{"formula": "C4MoNbTi2", "sg": "R-3m", "case": "(11-20) surface plane, film 6.1 angstroms in thickness", "xc": "HISS", "DOS within ~0.2 eV of E_F [states/eV per atom]": 0.451}
{"formula": "ordered HfSb0.25As0.5P0.25", "sg": "P-6m2", "case": "(11-20) surface plane, film 9.4 angstroms in thickness", "xc": "HSE06", "DOS within ~0.2 eV of E_F [states/eV per atom]": 0.428}
{"formula": "CsCl-type uranium monoantimonide", "case": "(110) surface plane, film 13.0 angstroms in thickness", "xc": "PBEsol", "DOS within ~0.2 eV of E_F [states/eV per atom]": 2.761, "spin polarisation near the Fermi level [%]": 85.90, "largest local magnetic moment (spin contribution) [Bohr magnetons]": 2.456}
{"formula": "Ca3Ga4Mg2", "sg": "C2/m", "case": "(110) surface plane, film 12.4 angstroms in thickness", "xc": "LDA", "DOS within ~0.2 eV of E_F [states/eV per atom]": 0.679}
{"formula": "Al7Ga2W2", "case": "(010)-oriented film, film thickness ~12 Å, plane indexed on the ordered lattice, Pb replacing the outermost Ga atoms", "xc": "r²SCAN", "DOS within ~0.2 eV of E_F [states/eV per atom]": 0.421}
{"formula": "PdSc6Si2", "sg": "P-62m", "case": "(10-10) surface plane, film 6.3 angstroms in thickness", "xc": "PBEsol", "DOS within ~0.2 eV of E_F [states/eV per atom]": 1.243}
{"formula": "Fe2Pt3Ni", "sg": "P4/mmm", "case": "(110) surface, 3.8 Å film", "xc": "PBEsol", "DOS within ~0.2 eV of E_F [states/eV per atom]": 1.211, "spin polarisation near the Fermi level [%]": -57.21, "largest local magnetic moment (spin contribution) [Bohr magnetons]": 3.140}
{"formula": "Ni5Pt", "sg": "P-3m1", "case": "(10-10) surface plane, film 4.4 angstroms in thickness", "xc": "HSE06", "DOS within ~0.2 eV of E_F [states/eV per atom]": 0.311, "spin polarisation near the Fermi level [%]": -7.27, "largest local magnetic moment (spin contribution) [Bohr magnetons]": 1.226}
{"formula": "Sc6PtTe2", "sg": "P-62m", "case": "(10-10) surface, 20.1 Å film", "xc": "HSE06", "DOS within ~0.2 eV of E_F [states/eV per atom]": 0.782}
{"formula": "Ca3Ag2Zn", "sg": "Cmmm", "case": "(100) surface, 7.7 Å film", "xc": "HSE06", "DOS within ~0.2 eV of E_F [states/eV per atom]": 0.757}
{"formula": "Ag2Ba4Pt", "sg": "C2/m", "xc": "PBEsol", "DOS within ~0.2 eV of E_F [states/eV per atom]": 0.595, "VRH shear modulus G [GPa]": 11.74, "isotropic Young's modulus in the Voigt–Reuss–Hill (VRH) scheme [GPa]": 30.07, "ν_H": 0.281, "polycrystalline P-wave velocity [km/s]": 2.513, "isotropic aggregate V_S [km/s]": 1.388}
{"formula": "Rh2Zn", "sg": "I4/mmm", "xc": "vdW-DF3-opt2", "DOS within ~0.2 eV of E_F [states/eV per atom]": 1.270, "mean Fermi speed [10⁵ m/s]": 2.867}